First-principles data

tetragonal Bi<sub>8</sub>SiF<sub>6</sub> [I4mm] by HSE06 with independent particles, at long wavelengths -> static-limit birefringence Δn(0) at the HSE06 independent-particle level 0.026, long-wavelength refractive index (HSE06-IPA) 3.64
hexagonal lithium niobite [P6<sub>3</sub>/mmc], temperature: 300, mass of: Li, mass: 1.0 by Boltzmann equation in r2SCAN, with Li's mass set to 1 -> wave-like tunneling fraction of the lattice thermal conductivity at room temperature from the Boltzmann transport equation in r2SCAN with the mass of one element altered 0.19 %, 4-phonon to total scattering rate ratio τ<sub>4ph</sub>⁻¹/τ<sub>tot</sub>⁻¹ for heat-carrying modes with one element's mass rescaled (phonon BTE, r2SCAN, 300 K) 4.4 %, mean free path above which phonons carry half of the heat at room temperature (Boltzmann transport equation, r²SCAN, altered mass for one element) 58.1 nm, BTE-calculated LTC along the a axis at room temperature using r2SCAN with one element assigned a different mass 82.27 W/m-K, b-direction κ<sub>ph</sub> at room temperature from the Peierls–Boltzmann equation at the r²SCAN level, with one element assigned a different atomic mass 82.27 W/m-K, c-axis lattice thermal conductivity at room temperature from the Boltzmann transport equation in r2SCAN with the atomic mass of one element altered 16.44 W/m-K